We ran anisotropic Eliashberg theory in PBEsol on Ta4RuP [P4/mcc, tetragonal] and found that its critical temperature within the anisotropic Migdal–Eliashberg formalism is 15.7 K.
We ran anisotropic Eliashberg theory in PBEsol on WAlB [Cmcm, orthorhombic] and found that its critical temperature within the anisotropic Migdal–Eliashberg formalism is 0.0 K.
We ran anisotropic Eliashberg theory in PBEsol on NaCuH3 [Pm-3m, cubic] and found that its critical temperature within the anisotropic Migdal–Eliashberg formalism is 3.5 K.
When antiperovskite La3SnC is calculated with anisotropic Eliashberg theory in PBEsol, the critical temperature within the anisotropic Migdal–Eliashberg formalism is 7.6 K.
When Mg2In [P-62m] is calculated with anisotropic Eliashberg theory in PBEsol, the critical temperature within the anisotropic Migdal–Eliashberg formalism is 0.3 K. As measured, it has a superconducting temperature of 3.2 K.
We ran anisotropic Eliashberg theory in PBEsol on SrZn2 [P6/mmm, hexagonal] and found that its critical temperature within the anisotropic Migdal–Eliashberg formalism is 1.0 K.
We ran anisotropic Eliashberg theory in PBEsol on ScPtZn [Cmcm, orthorhombic] and found that its critical temperature within the anisotropic Migdal–Eliashberg formalism is 0.0 K.
We ran anisotropic Eliashberg theory in PBEsol on RhTe2 [Pnnm, orthorhombic] and found that its critical temperature within the anisotropic Migdal–Eliashberg formalism is 3.3 K. When RhTe2 (phase not stated) is measured, the superconducting temperature is 1.52 K.